Simulation summary

| Formula | Case | Functional | Remark | Result |
|---|---|---|---|---|
| bimolecular surface reaction of MoCl4 and AlH2 adsorbates to AlH2Cl and MoCl3 adsorbates on the (110) face of molybdenum | - | harmonic transition-state theory on r²SCAN+rVV10//rev-vdW-DF2 | the same calculation in rev-vdW-DF2 missed its lab check on barriers; only an estimate, as no saddle converged | log10 of the forward rate constant in s⁻¹ at 200 °C, per site at unit coverages 3.4; log10 of the forward rate constant in s⁻¹ at 300 °C, per site at unit coverages 4.8; log10 of the forward rate constant in s⁻¹ at 400 °C, per site at unit coverages 5.8; 300 °C reverse rate constant per site at unit coverages, log10(k/s⁻¹) 8.9 |
| CO(ad) → C(ad) + O(ad) on Ru(0001) (CO precoverage: 9.8 nm⁻²) | 1.02 nm² cell | harmonic transition-state theory on r²SCAN+rVV10//rev-vdW-DF2 | the same calculation in rev-vdW-DF2 missed its lab check on clean surfaces' barriers | log10(k1/s⁻¹), forward step, T = 200 °C -13.6; log10(k1/s⁻¹), forward step, T = 300 °C -9.1; log10(k1/s⁻¹), forward step, T = 400 °C -5.9; 300 °C reverse rate constant per site at unit coverages, log10(k/s⁻¹) -5.0; decadic logarithm of the reactive sticking coefficient at 300 °C in the absence of blocking by the layer -9.4 |